Simulation summary

At the r2SCAN+rVV10 shifted to the HSE06 gap level, RuBrCl3 (space group C2/m) shows a refractive index at 589 nm (perpendicular to the bc plane) of 2.55, a refractive index at 589 nm (along b) of 2.83 and a refractive index at 589 nm (along c) of 3.30.
At the r2SCAN meta-GGA level, GaZr3 (space group Pm-3n) shows an interband ε2 (3 eV) of 12 and an interband ε2 (5 eV) of 7.2.
According to r2SCAN+rVV10, C8H11N3O3S (space group P-1) has a volume of 10 Å³/atom.
At the r2SCAN+U level, CoCu2Ac3O9 (space group P-3m1) shows a resistivity times mean free path along worst axis of 115 ×10⁻¹⁶ Ω m².
At the r2SCAN meta-GGA level, AlCuIrNb (space group F-43m) shows a mean Bader basin volume (Nb) of 12.9 Å³, a mean Bader basin volume (Ir) of 25.8 Å³, a mean Bader basin volume (Cu) of 13.2 Å³ and a mean Bader basin volume (Al) of 6.6 Å³.
According to r2SCAN meta-GGA, Zn2BeO3 (space group Imm2) has an electrons per atom (filled shells, Zn 3d) of 9.9, a band centre from the valence band top (filled shells, Zn 3d) of -4.66 eV, an electrons per atom (filled shells, O 2p) of 5.2 and a band centre from the valence band top (filled shells, O 2p) of -3.12 eV.
At the r2SCAN+rVV10 level, C16H21NO2 (space group P2_1) shows a mean Bader basin volume (C) of 8.9 Å³, a mean Bader basin volume (H) of 6.7 Å³, a mean Bader basin volume (O) of 15.9 Å³ and a mean Bader basin volume (N) of 11.0 Å³.
According to r2SCAN meta-GGA, AuNb2Ti5 (space group I4/mmm) has a formation energy of -0.1 eV/atom.
At the r2SCAN meta-GGA level, HfPdGa2 (space group Pnma) shows a plasma frequency of 1.49 eV, a rms Fermi velocity of 3.14 ×10⁵ m/s, a resistivity times mean free path of 78.6 ×10⁻¹⁶ Ω m², a lowest plasma frequency of 1.23 eV, a highest plasma frequency of 1.84 eV and a resistivity times mean free path along best axis of 56.4 ×10⁻¹⁶ Ω m².
At the r2SCAN+rVV10 level, Sr3SnSe4 (space group Pmm2) shows a gap slope with pressure of -64.7 meV/GPa, a calculated gap slope with log volume of 2.89 eV, a calculated least direct gap slope with log volume of 2.85 eV and a hydrostatic bulk modulus of 44.7 GPa.
According to r2SCAN meta-GGA, In3ZnTi12 (space group P4/mmm) has a site moments (Zn) of -0.05 μB.
According to r2SCAN meta-GGA, Ca2RuIr3Ga4 (space group P-4m2) has a nearest neighbours (Ir–Ga) of 2.47 Å, a nearest neighbours (Ru–Ga) of 2.48 Å and a nearest neighbours (Ca–Ru) of 3.20 Å.
According to r2SCAN meta-GGA, CoMgGe (space group P4/nmm) has a nearest neighbours (Co–Ge) of 2.37 Å and a nearest neighbours (Mg–Co) of 2.74 Å.
According to r2SCAN meta-GGA, IrHf6As2 (space group P-62m) (remark: metallic, and in good metals electrons carry most of the heat) has a bulk over shear modulus of 1.84, a longitudinal sound speed of 4.37 km/s, a transverse sound speed of 2.45 km/s, a mean sound speed of 2.73 km/s, a Debye temperature of 303 K and a minimum lattice thermal conductivity of 0.72 W/(m K).
At the r2SCAN meta-GGA level, Tl3La5 (space group I4/mcm) shows an electrons per atom (filled shells, La 5d) of 2.0, a band centre from the Fermi level (filled shells, La 5d) of -1.27 eV, an electrons per atom (filled shells, La 4f) of 0.1, a band centre from the Fermi level (filled shells, La 4f) of -0.80 eV, an electrons per atom (filled shells, Tl 6s) of 1.3 and a band centre from the Fermi level (filled shells, Tl 6s) of -6.47 eV.
At the r2SCAN meta-GGA level, AuRh2Mg3Y3 (space group P-62m) shows a formation energy of -0.7 eV/atom.
At the r2SCAN+rVV10 level, CaTlSbI6 (space group P312) shows a mean Bader charge (Tl) of 0.62 e, a mean Bader charge (Ca) of 1.52 e, a mean Bader charge (Sb) of 1.08 e and a mean Bader charge (I) of -0.54 e.
According to r2SCAN+U, MgCr4O8 (space group R-3m) has a spin polarisation of current of -29 %.
According to r2SCAN meta-GGA, ordered Sc3SiTe0.5Se1.5 (space group C2/m) has a mean Bader basin volume (Sc) of 11.6 Å³, a mean Bader basin volume (Si) of 30.7 Å³, a mean Bader basin volume (Te) of 34.7 Å³ and a mean Bader basin volume (Se) of 30.4 Å³.
At the r2SCAN meta-GGA level, In4Au2Nd (space group Pnma) shows a states at the Fermi level per eV per atom of its element (Nd 5d) of 0.59, a states at the Fermi level per eV per atom of its element (Au 5d) of 0.058, a states at the Fermi level per eV per atom of its element (In 5s) of 0.061 and a states at the Fermi level per eV per atom of its element (In 5p) of 0.20.
According to r2SCAN meta-GGA, the Mössbauer hyperfine parameters of 193Ir in Ir2RhMg3Y2La (space group Amm2) has an isomer shift against Ir metal (Ir) of 2.28 mm/s.
According to r2SCAN meta-GGA, TaHfBiO6 (space group P-31c) has a volume of 14 Å³/atom.
At the r2SCAN meta-GGA level, NbTaGe (space group Fmmm) shows an electrons per atom (filled shells, Ge 4p) of 2.9 and a band centre from the Fermi level (filled shells, Ge 4p) of -4.32 eV.
At the r2SCAN meta-GGA level, RuSbTe (space group P2_1) shows a distance to the next valence band of 0.16 eV.